Calculated properties

## Al1 O6 Ta1 Ti1 in P4₂nm, tetragonal
HSE06 results
calculated maximum gap around the Fermi energy: 3.612 eV
calculated energy gap between occupied and unoccupied states: 3.612 eV